Calculated properties

The reaction N-H* + Mo(NMe2)4 → N-Mo(NMe2)3* + HNMe2 (Mo(NMe2)4 = tetrakis(dimethylamido)molybdenum) at a full inhibitor layer of acetylacetone (enol) (bound by Hacac + NH2* → C5H7O2* + NH3; 3.4 per nm²) on amorphous Si₃N₄ with 4.3×10¹⁴ cm⁻² NH₂ and 4.3×10¹⁴ cm⁻² NH (1.16 nm² cell) was studied in optB88-vdW//r²SCAN+rVV10 (remark: not checked against measurements; from a constrained structure, not a true saddle; its edge-sharing tetrahedra may be unusually reactive; its electronic state is in doubt; one patch of a glass that a learned potential made; the slab has a lower form), where its ΔE_TS (vs. separated reactants) equals 6.25 eV, its activation barrier from the adsorbed state equals 7.41 eV and its ΔE‡ shift of the TS level by the inhibitor (inhibited − uninhibited, best site on each) equals 6.53 eV.
BAs (F-43m) (in shear on (111) along [11-2], other stresses relaxed) was studied in GGA-PBEsol, where its τ_true at shear strain γ = 21% equals 15.4 GPa, its τ_true at shear strain γ = 24.5% equals 16.4 GPa, its τ_true at shear strain γ = 28% equals 17.1 GPa, its τ_true at shear strain γ = 31.5% equals 17.6 GPa, its τ_true at shear strain γ = 35% equals 18.0 GPa and its τ_true at shear strain γ = 38.5% equals 18.3 GPa.
Within B3LYP-D4/C-PCM, the third transition state in the aqueous cleavage of the Si-Si bond of SiH2(OH)-SiH2OH (a cluster model of silicon) by HF2⁻ (3 further explicit waters, etchant at 1 mol/L, associative path; at this point: 2 H transfers) is found to have a silicon–silicon separation along the bond to the leaving group of 4.098 angstrom and an absolute value of the imaginary frequency of 431 1/cm.
An N atom (bonded to 2 C and Hf, and to Si of the surface; one of 3 alike) of intact adsorbed Hf(NMe2)4 on adsorbate-free (111) surface of CoSi₂ with Si/Co/Si as its top three atomic layers (coverage 0.91 per nm²) was studied in r²SCAN+rVV10, where its nitrogen–carbon bond length equals 1.48 angstrom, its nitrogen–hafnium bond length equals 2.28 angstrom, its N–Si(surf) bond length equals 1.87 angstrom and its vertical distance above the highest heavy atom of the adsorbate-free surface equals 1.9 angstrom.
Within r²SCAN, an In atom (neighbours O at 2.08, 2.09, 2.10, 2.16 and 2.34 Å; nearest metal Ga at 2.99 Å; 2.96 Å from the defect) at an O vacancy holding two H (charge +1; as two H on metals; the missing O was bonded to 2 Ga and 2 Zn; nearest metals Ga at 1.8 Å, Zn at 2.1 Å, Ga at 2.7 Å, Zn at 3.0 Å and Zn at 3.6 Å) in low-density amorphous structure of InGaZnO₄ at 5.24 grams per cubic centimetre (remark: a learned potential made the glass; the structure isn't a minimum in HSE06; this form is never the stable one in HSE06) is found to have a s-projected atomic spin population (PAW sphere) of -0.002 electrons, a p-projected spin density integrated over the atomic PAW sphere of -0.002 electrons and a net spin of d character in the atom's projector augmented-wave sphere of 0.000 electrons.
The etch step (*O)3SiF + HF(g) + MeOH(g) → (*O)2SiF2 + *OH + CH3OH(g) (HF breaking the Si-O back bond, with MeOH as the proton's relay) on α-cristobalite SiO₂(101) slab terminated by 4.9 single Si–OH groups per nm² of surface (1.63 nm² cell) was studied in r²SCAN+rVV10, where its ZPE correction to the activation energy from the adsorbed state equals -0.03 eV, its zero-point correction to the barrier measured from the separated reactants equals 0.10 eV, its zero-point energy correction to the co-adsorption energy of the two reactant molecules equals 0.13 eV and its zero-point correction ΔE_ZPE to the energy of reaction from isolated reactants to isolated products equals 0.09 eV.
Within PBEsol (partly with r²SCAN force constants) + T-matrix and Boltzmann transport, Fe on Zn's site in wurtzite ZnO (P63mc) (charge +1, 5 unpaired electrons, no free-carrier scattering, 1e20 defects/cm³) (remark: the same calculation in r2SCAN missed its lab check on dopants that give free carriers; leaves out scattering by the defect's spin or reorientation; the longest shear waves are probably too slow) is found to have an average mass-only phonon-defect scattering rate at 0.5 THz of 0.00027 ns⁻¹ and an average mass-only phonon-defect scattering rate at 1 THz of 0.0041 ns⁻¹.
the C(CH)CCCCHCH ring adsorbed on Ru(10-15) was studied in rev-vdW-DF2 (remark: this method missed its lab check), where its formation energy ΔE_f with respect to gaseous CH₄ and H₂ equals 7.19 eV.
the reaction H2* → 2 H* on Si-terminated tetragonal MoSi2(112) precovered with 16.9 F per nm² (1.24 nm² cell) was studied in rev-vdW-DF2 (remark: the barrier may be too high, as the path starts above the reactants' lowest state; the surface itself rearranges; the layer rearranges into a higher form than its reference, and a lower one may exist; may include a further rebuilding of the surface; the saddle is mainly another motion than the bond's breaking), where its H···H distance in the TS, breaking bond equals 0.77 angstrom, its transition-state imaginary-mode wavenumber with immobile slab atoms, sign dropped equals 406 1/cm, its total net Bader charge of the adsorbed species in the TS geometry equals 0.03 e and its ZPE correction to the forward barrier equals 0.04 eV.
The reaction Si2H6(g) → Si2H5* + H* (dissociative adsorption) at the two atoms of one dimer (bare Ge and bare Ge) on chlorine-passivated (2×1) reconstruction of the germanium (001) surface, outside the reaction site (2.56 nm² cell) was studied in r²SCAN+rVV10 (remark: this method missed its lab check on barriers), where its activation energy from the adsorbed state equals 0.78 eV, its relative energy of the transition state (zero = separated reactants) equals -0.17 eV, its activation energy of the reverse reaction equals 1.65 eV and its effective energy barrier (largest climb from any state to any later state on the path) equals 0.78 eV.
Within ωB97M-V/SMD//B3LYP-D4, the third transition state in the aqueous cleavage of the Si-C bond of Si(OH)3-C≡CH (a cluster model of a low-k film, as made or after a plasma) by F⁻ (3 further explicit waters, etchant at 1 mol/L, associative path; at this point: 2 H transfers) is found to have a q_IAO(central Si) of 1.99 e and an IAO charge on the leaving C of -0.45 e.
Within RPBE, a carbon interstitial defect in Nb (in the lowest form on its migration path) (remark: the same calculation in PBEsol missed its lab check) is found to have a relaxation volume ΔV_rel of 9.1 Å^3.
Within r²SCAN+rVV10, SiH4 adsorbed on Si(100)-(2×1), with one Cl on each dimer atom (1.18 nm² cell) is found to have a shortest distance from the molecule's Si to the surface's Cl of 3.67 angstrom.
the gas-phase dissociative ionization e⁻ + P(OMe)3 → P(OMe)2⁺ + OCH3 + 2 e⁻ was studied in PBE0-D3(BJ)//ωB97X-D3(BJ) (remark: not checked against measurements), where its E_th (thermochemical, 0 K) equals 10.28 eV.
The reaction Ga* + 3 F* + 3 Si(CH3)3(OCH3)(g) → Ga vacancy + Ga(OCH3)3(g) + 3 SiF(CH3)3(g) at a top Ga atom (originally bonded to 3 F and 2 O) on fluorine-passivated β-Ga₂O₃(010) with 11.6 fluorine atoms per nm² (1.37 nm² cell) was studied in rev-vdW-DF2//r²SCAN+rVV10 (remark: r2SCAN+rVV10 missed its lab check on which materials etch; the surface is metastable, as it has a lower form), where its net reaction energy per atom removed equals 3.21 eV.
the gas-phase reaction ZnCl2(NH3) → ZnCl2 + NH3 was studied in a collision-limit estimate on CCSD(T)//PBE0-D3(BJ) (remark: not checked against measurements), where its maximum possible log10 k∞ at 200 °C, k∞ in s⁻¹ equals 5.7, its maximum possible log10 k∞ at 300 °C, k∞ in s⁻¹ equals 7.3 and its maximum possible log10 k∞ at 400 °C, k∞ in s⁻¹ equals 8.5.
Within rev-vdW-DF2, Al(N(CH3)2)3 adsorbed on Al-terminated θ-CuAl2(001) is found to have a nearest-neighbor distance from adsorbate Al to surface Al of 2.64 angstrom, a smallest bond length between N of the adsorbate and Al of the surface of 2.01 angstrom, a d_max(Al-N) within the adsorbate of 1.98 angstrom and a d_max(C-N) within the adsorbate of 1.49 angstrom.
a NiAl(110)/Pca2_1-ZrO₂(001)/NiAl(110) heterostructure under short-circuit boundary conditions (8 cation planes thick, CsCl-type NiAl strained to fit the film, abrupt single-domain model, polarization counted from cubic fluorite, at the interface that the polarization points toward) was studied in r²SCAN+rVV10 (remark: not checked against measurements; the electrode is strained by up to 7.8%; an electrode reconstructed; the film reconstructed here), where its N_contacts/A for O(film)–Al(electrode) equals 8.8 per nm², its shortest O(film)–Al(electrode) distance equals 1.83 angstrom, its average O(film)–Al(electrode) contact distance equals 1.89 angstrom, its N_contacts/A for O(film)–Ni(electrode) equals 1.3 per nm², its shortest O(film)–Ni(electrode) distance equals 2.23 angstrom and its average O(film)–Ni(electrode) contact distance equals 2.23 angstrom.
the reaction CCCC* → CCC* + C* on Al-terminated Al3Ta(110) was studied in RPBE//rev-vdW-DF2, where its reaction barrier measured from the adsorbed reactant equals 1.45 eV.
gaseous RuS (name: ruthenium monosulfide) was studied in binary-encounter-Bethe (BEB) theory on Hartree-Fock orbitals with an ωB97M-V threshold (remark: not checked against measurements; Hartree-Fock's electronic state may differ from DFT's), where its 10 eV total electron ionisation (EI) cross-section equals 0.733 Å², its 12 eV total electron ionisation (EI) cross-section equals 1.96 Å², its 15 eV total electron ionisation (EI) cross-section equals 3.64 Å², its 20 eV total electron ionisation (EI) cross-section equals 5.94 Å², its 30 eV total electron ionisation (EI) cross-section equals 8.51 Å² and its 50 eV total electron ionisation (EI) cross-section equals 10.1 Å².
Within optB88-vdW//rev-vdW-DF2, an atomic fluorine overlayer on the silicon-terminated (210) face of TiSi (unit cell with b < c < a) (0.97 nm² cell) (remark: not checked against measurements; the surface itself rearranges; lies above a mixture of thinner and denser layers in rev-vdW-DF2) is found to have a mean energy of formation per adsorbate from F₂(g) at 14.4 per nm² of -3.79 eV.
An O atom (bonded to 4 In; 2.58 Å from the defect) at an O vacancy (charge +2; the missing O was bonded to 4 In; nearest metals In at 2.0 Å, In at 2.3 Å, In at 2.4 Å, In at 2.4 Å and Ga at 3.3 Å) in amorphous In-Ga-Zn oxide (In:Ga:Zn = 3:1:2) was studied in r²SCAN (remark: such values missed their lab check; a learned potential made the glass; includes a lasting rearrangement of the glass), where its ¹⁷O NMR quadrupolar coupling parameter C_Q equals -2.84 MHz and its quadrupolar asymmetry parameter η_Q equals 0.37.
the transition state of the gas-phase oxidative addition CuI + NH3 → CuH(NH2)I (triplet path) was studied in ωB97X-D3(BJ), where its N-H distance (breaking bond) equals 1.42 angstrom, its breaking-bond N-H MBO equals 0.29, its length of the forming Cu–N bond equals 1.91 angstrom, its Cu–N Mayer bond order (forming bond) equals 0.57, its length of the forming Cu–H bond equals 1.72 angstrom and its Cu–H Mayer bond order (forming bond) equals 0.63.
anti-aligned bilayer HfSe₂ under interlayer sliding (initial stacking AbC AcB, final stacking AbC BaC) (sites lettered from the bottom, anions in capitals) was studied in r²SCAN+rVV10 (remark: not checked against measurements), where its change in the potential step ΔV = V(vacuum above) − V(vacuum below) equals -119.9 mV, its switchable vertical polarization in 2D (half the absolute difference in areal dipole density between the two states) equals 0.531 pC/m, its interlayer binding energy per unit area equals 16.52 meV Å⁻², its energy barrier to lateral sliding of the layers equals 12.94 meV per unit cell, its energy barrier per unit area for interlayer sliding equals 1.064 meV Å⁻² and its τ_max for interlayer sliding equals 247 MPa.